HISS predicts that the $\mathrm{Cl_{Br}}$ defect (site 1 of 6) in triclinic RbGaBr$_6$ in P1, triclinic (8.33% Cl substitution) has a calculated largest spacing between adjacent energy levels near the Fermi level of 3.975 eV and a calculated electronic gap between occupied and empty levels of 3.975 eV.

DFT (r2SCAN) predicts that an isolated sheet of ScI$_3$ (scandium triiodide) has an ionization potential (IP) of 6.6 eV.

HSE03 gives the (110) face of cubic CoPtZn$_2$ in Fm$\bar{3}$m, cubic (4.2 Å slab) a density of states within about 0.2 eV of the Fermi energy of 0.316 states/eV per atom, a spin polarization around the Fermi energy of 3.31 % and a largest on-site spin moment of 1.998 μ_B.

hybrid DFT (HSE06) gives orthorhombic Ca$_2$CdSb$_2$ in Pnma, orthorhombic a calculated direct gap E$_g$,dir of 0.692 eV.